DFT results

When an O atom (bonded to 1 In and 2 Ga; 3.60 Å from the defect) at interstitial H (charge -1; as a hydroxyl; nearest metals Ga at 2.3 Å, Ga at 2.5 Å, In at 2.5 Å, Ga at 2.9 Å and In at 3.0 Å) in a-InGaO (In:Ga = 1:2) is calculated with HSE06 on r2SCAN geometries (remark: such values missed their lab check; a learned potential made the glass; metals trap two of the electrons, and in HSE06 such forms are almost never as stable as charge +1; includes a lasting rearrangement of the glass), the ¹⁷O NMR quadrupolar coupling parameter C_Q is 5.45 MHz.

We ran r2SCAN meta-GGA on an O atom (bonded to 1 Ga and 2 Zn; 3.54 Å from the defect) at an O vacancy holding one H (charge +1; as H on metal; the missing O was bonded to 2 In and 1 Ga; nearest metals Ga at 1.9 Å, In at 1.9 Å, In at 2.5 Å, Ga at 2.9 Å and Zn at 3.0 Å) in amorphous In-Ga-Zn oxide (In:Ga:Zn = 2:3:1) (remark: such values missed their lab check; a learned potential made the glass) and found that its ¹⁷O NMR quadrupolar coupling parameter C_Q is 4.82 MHz and its asymmetry ηQ of the quadrupole coupling tensor is 0.64.

When an O atom (bonded to 2 Ga and 1 Zn; 2.40 Å from the defect) at an O vacancy (charge +2; the missing O was bonded to 2 Ga and 1 Zn; nearest metals Ga at 2.3 Å, Ga at 2.5 Å, Ga at 2.6 Å, Zn at 3.1 Å and Ga at 3.4 Å) in a-GaZnO (Ga:Zn = 2:1) is calculated with r2SCAN meta-GGA (remark: such values missed their lab check; a learned potential made the glass), the ¹⁷O NMR quadrupolar coupling parameter C_Q is 5.33 MHz and the asymmetry ηQ of the quadrupole coupling tensor is 0.58.

When an O atom (bonded to 3 Ga; 3.81 Å from the defect) at interstitial H (charge -1; as a hydroxyl; nearest metals Ga at 2.4 Å, Ga at 2.5 Å, Ga at 2.5 Å, Ga at 2.6 Å and Zn at 2.6 Å) in a-GaZnO (Ga:Zn = 5:1) is calculated with HSE06 on r2SCAN geometries (remark: such values missed their lab check; a learned potential made the glass; metals trap two of the electrons; includes a lasting rearrangement of the glass), the ¹⁷O NMR quadrupolar coupling parameter C_Q is 5.40 MHz.